revPBE+D3(BJ) predicts that the Br_Te defect in ordered In₀.₇₅Ga₀.₂₅Te₀.₂₅Se₀.₇₅ in P3m1, #156 (on 1 of 4 sublattice sites) has a calculated widest band gap in the vicinity of the Fermi level of 0.320 eV and a calculated electronic gap between occupied and empty levels of 0.000 eV.

PBEsol gives a sheet of TiPtSe2Te2 (remark: doubtful) a work function φ of 4.96 eV.